Q: What does HSE06 give for the (100) surface of monoclinic NiIrY2 (No. 11) (5.2 Å thin film)?
A: The calculated band gap is 0.0 eV.